Calculated properties

| formula | symmetry | case | method | result | observed |
|---|---|---|---|---|---|
| hexagonal Sr3CoC3N3 | P6_3/m | - | DFT-r2SCAN | conduction-band effective mass 0.90 m₀ | - |
| orthorhombic InGa2Sc3N6 | Amm2 | - | evGW0@r²SCAN | theoretical energy gap 1.19 eV | - |
| hexagonal Mg3Y3Zn2Al(10-10) | P-62m | 6.6 Å film | HISS | vacuum work function 3.12 eV | - |
| Pd2ZrSi2 | I4/mmm | - | MS-B86bl | density of states within about 0.4 eV of the Fermi energy 0.489 states/eV per atom | - |
| monoclinic TaMo4Si3 | C2/c | neutral Si-site vacancy (next to 8 Mo and 2 Ta), 32-atom cell, from the pure elements | DFT-PBEsol | ΔEf 3.34 eV | - |
| triclinic In2Al3GaAs4Sb2 | P1 | - | DFT-r2SCAN | directionally averaged hole effective mass (harmonic mean) 0.160 m₀; VRH shear modulus G 35.38 GPa; polycrystalline Young's modulus (Hill) 89.20 GPa; mixing enthalpy with respect to Cm InAl2As2Sb and Cm InGa2As2Sb -2.470 meV/atom; VRH Poisson's ratio 0.261; estimated Vickers hardness (empirical correlation) 5.342 GPa | - |
| trigonal silicon carbide (SiC) | P3m1 | - | DFT (LDA) | theoretical largest eigenvalue gap in the neighborhood of the Fermi level 1.698 eV; theoretical HOMO-LUMO gap 1.698 eV | SiC (4H, P63mc): band gap = 3.2 eV (300 K) |
| orthorhombic BaPtAl2(001) | Cmcm | 7.3 Å film | r²SCAN+SOC | vacuum work function 3.35 eV | - |